{"compound": "hexagonal LaAg₃Sc₂O₆", "space_group": "P6₃/mcm", "method": "DFT (r2SCAN)", "D_calc [g/cm3]": 5.79, "formation energy ΔEcp relative to the most competing phases [meV/atom]": 53, "atomization energy per atom [eV atom⁻¹]": 5.54}